r2SCAN ΔSCF predicts that interstitial F next to interstitial H in monoclinic HfO2 (P21/c) (charge 0, atom: Hf with 7 O at 2.05 to 2.35 Å and 1 F at 2.31 Å, 2.3 Å from the defect) (remark: such values missed their lab check, which had only other elements; the frozen core may make Hf's shifts 10 to 20% too large) has a change in hafnium 4f binding energy from its perfect-crystal value of 0.33 eV, an initial-state Hf 4f binding-energy shift with respect to the pristine crystal of 0.35 eV and a core-hole screening component of the hafnium 4f XPS chemical shift vs. the defect-free crystal of -0.02 eV. r2SCAN+rVV10 gives the reaction GeH4(g) → GeH3* + H* (dissociative adsorption; GeH3 goes to the Ge rest atom and H to the Ge adatom) at an adatom and the nearest rest atom (bare Ge and bare Ge) on clean Ge(111)-2×2 adatom surface (1.66 nm² slab cell) (remark: not checked against measurements) a reactant adsorption energy (negative if bound) of -0.27 eV and a reaction energy from separated reactants to product of -1.05 eV. PBEsol predicts that the band of the umbrella of SiH3 bonded to Si (one mode per cell) at the reacting site after the step Si2H6(g) → Si2H5* + H* (at two bonded surface atoms (bare Si and bare Si)) on otherwise H-covered Si(110) (1.3 nm² cell) (remark: the product may have lower forms) has a harm. freq. of 811 cm⁻¹. r2SCAN+rVV10 predicts that initially bare Al(111), after adsorbing 7.3 F per nm² (0.83 nm² cell) (remark: a rebuilt layer, which a real surface needn't reach) has a number of cleaved back bonds in the supercell of 16. r2SCAN ΔSCF on r2SCAN+rVV10 geometries gives a surface Ru atom (bonded to 6 Al and 4 Ru, and to Si of the adsorbate; 0.1 Å above the adsorbate-free surface's top heavy atom; one of 2 alike) beside intact adsorbed SiCl2 on clean (110)-oriented RuAl surface (1.00 nm⁻² coverage) (remark: its lab check passed, but had no case like this; at best metastable, as a reacted form is lower) a Ru 3d5/2 core-level shift with respect to the substrate line of 0.12 eV, an initial-state contribution to the Ru 3d5/2 core-level shift relative to the substrate peak of 0.13 eV and a final-state contribution to the Ru 3d5/2 core-level shift relative to the substrate peak of -0.01 eV. HSE06 predicts that interstitial Ta in β-Si3N4 (P63/m) (charge +1, spin 1, about S6 symmetry, nucleus: Si with 4 N at 1.72 to 1.76 Å, 3.48 Å from the atom with the most spin, mean of 6 alike) (remark: the isotropic part lacks core polarization) has a Si-29 contact hyperfine constant of -6.92 MHz and a ²⁹Si anisotropic hyperfine parameter b (with A∥ = a + 2b) of -0.42 MHz. r2SCAN+rVV10 predicts that single Ti adatom on a free-standing pristine InSe monolayer (remark: not checked against measurements; the highest hop lies on one face, not in the crossing; assumes that the spin changes freely; a lower state that displaces an atom of the sheet isn't counted) has an Eb for penetration through the sheet, from the most stable site of 1.05 eV. LAK on r2SCAN geometries gives a Zn atom (bonded to 3 O; to 4 O without the defect; 3.02 Å from the defect) at an O vacancy (charge +2; the missing O was bonded to 1 In, 1 Ga and 2 Zn; nearest metals In at 2.4 Å, Zn at 2.4 Å, Ga at 2.6 Å, Zn at 3.0 Å and Zn at 3.2 Å) in amorphous InGaZnO4 generated with a cooling rate of 270 K/ps (remark: such values missed their lab check; a learned potential made the glass) a nuclear quadrupole coupling constant C_Q of ⁶⁷Zn of 53.0 MHz. r2SCAN+rVV10 gives the HCl/α-Al2O3(0001) adsorption system (10.2 molecules nm⁻², initially clean surface) (lateral cell area of 1.37 nm²) (remark: a rebuilt layer, which a real surface needn't reach) an initial-state mean Bader charge of the surface oxygen atoms that go on to bond 1 added H of -1.71 e, a post-modification mean Bader charge of surface O bound to 1 added H of -1.51 e, a mean O–Al back-bond length before modification, for back bonds that stay intact, surface O bonded to 1 of the added H of 1.827 Å and a dbb(O–Al), mean over intact back bonds, after modification, surface O bonded to 1 added H of 1.895 Å. r2SCAN molecular dynamics predicts that the O primary knock-on atom (PKA) in SiO2 (α-quartz type, 2-fold Si coordination, 180 atoms per supercell, 0 K, a single 18.8 eV knock-on event about 3° off the stretching direction of one of the atom's bonds, at 43° to the vector to a bonded atom and 109° to the c axis, aimed 1.1 Å wide of the Si atom 1.2 Å downrange) has a time of maximum potential energy of 44.1 fs, a PKA displacement at the potential energy maximum of 2.67 Å, a minimum O–O pair separation r_min attained in the simulation box of 1.74 Å, a shortest O-Si interatomic distance in the supercell during the trajectory of 1.29 Å and a minimum Si–Si pair separation r_min attained in the simulation box of 2.40 Å. r2SCAN+rVV10 gives a shorted capacitor of polar (Pca21) Hf0.5Zr0.5O2 (111) between Ru(0001) electrodes (6 cation planes thick, ordered alloy, hcp Ru strained to fit the film, abrupt single-domain model, polarization counted from cubic fluorite, with 1/2 O added and 1/2 H added for each outermost cation at its top interface, polarized toward the top interface, at the interface that the polarization points toward) (remark: not checked against measurements; the film became distorted at an interface; the film reconstructed here) a height of the first electrode layer above the film's outermost cations of 3.16 Å, a first-layer buckling of the electrode of 0.17 Å, a Bader charge per unit area of the electrode half nearer the interface of 2.61 e/nm², a mean Bader charge q_Bader of the film's outermost H of 0.12 e, a mean Bader charge q_Bader of the film's outermost O of -1.25 e and a maximum H–cation rumpling at the film's termination (positive for H outward) of 1.64 Å. transition-state theory on r2SCAN+rVV10 predicts that the reaction Hf(NMe2)4 → Hf(NMe2)3* + NMe2* (Hf(NMe2)4 = tetrakis(dimethylamido)hafnium) at a full inhibitor layer of pyrrole (bound by pyrrole → C4H4N* + ½ H2; 4.0 per nm²) on clean Cu(111) (in-plane cell area 1.48 nm², pressure of the gas 10 Pa) (remark: not checked against measurements; the inhibitors move aside, over an unknown barrier; the product can fall back, so it assumes a further step that takes 1 s; with estimated vibrations) has a base-10 logarithm of the per-site net rate in s⁻¹ at 150 °C, assuming no competing reactions of -8.2, a base-10 logarithm of the per-site net rate in s⁻¹ at 250 °C, assuming no competing reactions of -10.2 and a base-10 logarithm of the per-site net rate in s⁻¹ at 350 °C, assuming no competing reactions of -11.5. rev-vdW-DF2 gives an adlayer of CHC on N/Ti-terminated TiN(100) (1.07 nm² cell) (remark: the surface itself rearranges) an electron work function at a surface coverage of 5.6 nm⁻² of 4.51 eV, an average net Bader charge on each adsorbate at 5.6 nm^-2 of -0.57 e, an electron work function at a surface coverage of 7.5 nm⁻² of 4.22 eV, an average net Bader charge on each adsorbate at 7.5 nm^-2 of -0.55 e, an electron work function at a surface coverage of 9.3 nm⁻² of 3.92 eV and an average net Bader charge on each adsorbate at 9.3 nm^-2 of -0.53 e. LDA predicts that In-Gd co-doped wurtzite AlN with 16.7% In and 16.7% Gd on the cation sites (zero stress, one Al32In8Gd8N48 special quasirandom structure (SQS), single-domain) (remark: not checked against measurements) has a piezoelectric tensor element e33 of 1.62 C/m2, a piezoelectric tensor element e31 of -0.66 C/m2, a piezoelectric tensor element e15 of -0.45 C/m2 and an e31,eff of a substrate-clamped thin film of -1.34 C/m2. RPBE//rev-vdW-DF2 gives the reaction cyclo[CCHCHCHCHCH]* + O* → cyclo[CCHCHCCHCH]* + OH* on W(110) an energy barrier measured from the isolated adsorbed reactants of 1.69 eV. rev-vdW-DF2//r2SCAN+rVV10 predicts that the reaction RuO3(OH)* + H2 → (RuO3(OH)·H2)* (with its H-H bond parted) on hydroxylated monoclinic ZrO2(-111), with 4.5 bridging OH per nm², carrying the product of O-H* + RuO4 → O-RuO3(OH)* (lateral cell area: 1.33 nm²) (remark: not checked against measurements) has a reaction barrier from the adsorbed state of 0.12 eV, a TS energy relative to separated reactants of 0.06 eV and a reaction energy from the separated reactants to the adsorbed products of -2.84 eV.